DFT results

| Formula | Functional | Remark | Static dielectric constant |
|---|---|---|---|
| amorphous Hf0.71Lu0.29O1.52N0.23 | DFT (r2SCAN) | a learned potential made the glass | 19.7 |